r²SCAN+rVV10 gives the reaction O-BCl2* + H2O + H2O → O-BCl(OH)* + HCl + H2O (co-reactant's ligand exchange; following O-H* + BCl3 → O-BCl2* + HCl; the grafted B is bonded to one O of the surface) on α-cristobalite SiO₂(101) surface with a single-silanol density of 4.9 nm⁻² (1.63 nm² cell) a H-O distance at the transition state (a bond that the reaction forms) of 0.98 Å, a H-Cl distance at the transition state (a bond that the reaction forms) of 1.78 Å, a B-O distance at the transition state (a bond that the reaction forms) of 1.40 Å, a O-H distance at the transition state (a bond that the reaction breaks, shorter of two) of 1.07 Å, a O-H distance at the transition state (a bond that the reaction breaks, longer of two) of 1.91 Å and a B-Cl distance at the transition state (a bond that the reaction breaks) of 2.30 Å.